Calculated properties

Compound	Space group	measured	Theory	Result
Tl2NiF4	I4/mmm	-	r2SCAN+U	largest atomic magnetic moment 1.73 Bohr magnetons; saturation magnetisation μ_0M_s 0.00 T; ferromagnetic stabilization energy relative to the lowest competing magnetic order -47 meV per magnetic atom
K2BaCoO4	I-42m	-	r2SCAN+U	largest atomic magnetic moment 3.00 Bohr magnetons; saturation magnetisation μ_0M_s 0.40 T; ferromagnetic stabilization energy relative to the lowest competing magnetic order 1.5 meV per magnetic atom
orthorhombic Mn$_2$O$_3$(OH)	Pmn2$_1$, No. 31	-	r2SCAN+U	largest atomic magnetic moment 3.17 Bohr magnetons; saturation magnetisation μ_0M_s 1.25 T; absolute spin polarisation at the Fermi level 100 %; ferromagnetic stabilization energy relative to the lowest competing magnetic order 39 meV per magnetic atom
orthorhombic MnO	Pmn2$_1$, No. 31	MnO (Fm-3m): ordered moment 4.79 μB (for Mn)	r²SCAN	largest atomic magnetic moment 3.86 Bohr magnetons; saturation magnetisation μ_0M_s 0.00 T; ferromagnetic stabilization energy relative to the lowest competing magnetic order -239 meV per magnetic atom
tetragonal MnTaNbO$_6$	P4$_2$nm, No. 102	-	r2SCAN+U	largest atomic magnetic moment 4.18 Bohr magnetons; saturation magnetisation μ_0M_s 0.00 T; ferromagnetic stabilization energy relative to the lowest competing magnetic order -6 meV per magnetic atom
tetragonal HfCrGe	I4/mmm, No. 139	-	r²SCAN	largest atomic magnetic moment 3.00 Bohr magnetons; saturation magnetisation μ_0M_s 0.00 T; absolute spin polarisation at the Fermi level 0.0 %; ferromagnetic stabilization energy relative to the lowest competing magnetic order -414 meV per magnetic atom
monoclinic VCuZn$_2$Ga$_2$	C2/m, No. 12	-	r²SCAN	largest atomic magnetic moment 2.03 Bohr magnetons; saturation magnetisation μ_0M_s 0.31 T; absolute spin polarisation at the Fermi level 22 %; ferromagnetic stabilization energy relative to the lowest competing magnetic order 9 meV per magnetic atom
tetragonal PdF$_4$	I4/mmm, No. 139	-	r²SCAN	largest atomic magnetic moment 0.40 Bohr magnetons; saturation magnetisation μ_0M_s 0.16 T; absolute spin polarisation at the Fermi level 82 %; ferromagnetic stabilization energy relative to the lowest competing magnetic order 18 meV per magnetic atom